DFT results

Q: What does r²SCAN give for Al substituting for Si at the coincidence interface of tetragonal MoSi2(110) with Si-terminated 3C-SiC(111) (one solute atom per 0.71 nm², matched at 4:9 surface cells, rotated by 0.1°, SiC strained by -2% and -2.3%) (remark: not checked against measurements; an idealized interface, with no sites tried inside the SiC)?
A: The bulk-to-free-surface segregation energy of a substitutional solute, bulk MoSi2 to MoSi2 fracture surface (negative ⇒ segregation favoured) is -0.22 eV.